DFT results

Gd2AgZn (P4/mmm), (110) surface, 5.1 Å film | DFT (PBEsol) | work function φ: 3.2 eV
magnesium manganese silicide MgMnSi (P4/nmm), (100)-oriented surface, film thickness 3.8 Å | HSEsol (remark: doubtful) | work function φ: 4.0 eV